Computed values

compound & system & functional & remark & result \\
\hline
F-43m SiGe with [Cd_Ge] = 1.5×10²¹ cm⁻³ (6.25% of Ge sites) & ordered alloy, periodic array of neutral dopants, at the undoped r2SCAN lattice, no spin-orbit coupling & HSE06 on r2SCAN geometries & not checked against measurements & VBM energy of the doped crystal relative to the pristine VBM, after alignment at the host cores 0.547 eV; unfolded spectral weight of the valence band maximum 73 %; proportion of the VBM wavefunction residing on Cd 11 %; ΔEC on doping (host-core aligned) 0.151 eV; fraction of spectral weight preserved at the conduction band edge 95 %; Cd share of the CB edge 2.7 % \\
GaAlAs2 (P-4m2) with Cd on 3.12% of the Al sites (3.4×10²⁰ cm⁻³) & ordered alloy, periodic array of neutral dopants, at the undoped r2SCAN lattice, no spin-orbit coupling & LAK on r2SCAN geometries & not checked against measurements & VBM energy of the doped crystal relative to the pristine VBM, after alignment at the host cores 0.108 eV; unfolded spectral weight of the valence band maximum 80 %; proportion of the VBM wavefunction residing on Cd 4.2 %; ΔEC on doping (host-core aligned) 0.018 eV; fraction of spectral weight preserved at the conduction band edge 99 %; Cd share of the CB edge 0.1 % \\
heavily selenium-doped SnO2 (P42/mnm) with 1.04% oxygen-site substitution (5.7×10²⁰ cm⁻³) & periodic array of neutral dopants, at the undoped r2SCAN lattice, site symmetry m, no spin-orbit coupling & TASK on r2SCAN geometries & not checked against measurements; another form is close in energy, and other methods may prefer it & VBM energy of the doped crystal relative to the pristine VBM, after alignment at the host cores -0.037 eV; unfolded spectral weight of the valence band maximum 92 %; proportion of the VBM wavefunction residing on Se 0.8 %; ΔEC on doping (host-core aligned) 0.051 eV; fraction of spectral weight preserved at the conduction band edge 98 %; Se share of the CB edge 0.9 % \\
ZnO (P63mc) at a doping level of 1.2×10²¹ cm⁻³ (2.78% substitution of Zn by V) & periodic array of neutral dopants, at the undoped r2SCAN lattice, no spin-orbit coupling & r²SCAN & not checked against measurements & VBM energy of the doped crystal relative to the pristine VBM, after alignment at the host cores -0.034 eV; unfolded spectral weight of the valence band maximum 87 %; proportion of the VBM wavefunction residing on V 0.2 %; energy of the minority-spin valence band edge relative to the majority-spin edge 0.003 eV; ΔEC on doping (host-core aligned) 0.003 eV; fraction of spectral weight preserved at the conduction band edge 99 % \\
F-43m GaSb with [Zn_Ga] = 1.1×10²¹ cm⁻³ (6.25% of Ga sites) & periodic array of neutral dopants, at the undoped r2SCAN+rVV10 lattice, no spin-orbit coupling & TASK on r2SCAN geometries & not checked against measurements & VBM energy of the doped crystal relative to the pristine VBM, after alignment at the host cores 0.130 eV; unfolded spectral weight of the valence band maximum 98 %; proportion of the VBM wavefunction residing on Zn 2.0 %; ΔEC on doping (host-core aligned) 0.146 eV; fraction of spectral weight preserved at the conduction band edge 96 %; Zn share of the CB edge 1.3 % \\
ZnO (P63mc) at a doping level of 2.6×10²¹ cm⁻³ (6.25% substitution of Zn by Bi) & periodic array of neutral dopants, at the undoped r2SCAN lattice, no spin-orbit coupling & LAK on r2SCAN geometries & not checked against measurements & VBM energy of the doped crystal relative to the pristine VBM, after alignment at the host cores 0.055 eV; unfolded spectral weight of the valence band maximum 76 %; proportion of the VBM wavefunction residing on Bi 0.0 %; ΔEC on doping (host-core aligned) 0.643 eV; fraction of spectral weight preserved at the conduction band edge 63 %; Bi share of the CB edge 9.3 % \\
AlSb (F-43m) at a substitutional Ge doping level of 5.4×10²⁰ cm⁻³ (Al-site dopant fraction x = 3.12%) & periodic array of neutral dopants, at the undoped r2SCAN+rVV10 lattice, no spin-orbit coupling & TASK on r2SCAN geometries & not checked against measurements & VBM energy of the doped crystal relative to the pristine VBM, after alignment at the host cores -0.013 eV; unfolded spectral weight of the valence band maximum 100 %; proportion of the VBM wavefunction residing on Ge 0.6 %; energy of the minority-spin valence band edge relative to the majority-spin edge 0.015 eV; ΔEC on doping (host-core aligned) -0.002 eV; fraction of spectral weight preserved at the conduction band edge 90 % \\
α-Ga2O3 (R-3c) with Zr at 6.25% of the Ga positions and a dopant density of 2.6 × 10²¹ /cm³ & periodic array of neutral dopants, at the undoped r2SCAN lattice, no spin-orbit coupling & TASK on r2SCAN geometries & not checked against measurements; dopant states pin the Fermi level, so the carrier count is an estimate & VBM energy of the doped crystal relative to the pristine VBM, after alignment at the host cores -0.136 eV; unfolded spectral weight of the valence band maximum 92 %; proportion of the VBM wavefunction residing on Zr 0.2 %; ΔEC on doping (host-core aligned) 0.103 eV; fraction of spectral weight preserved at the conduction band edge 93 %; Zr share of the CB edge 0.8 % \\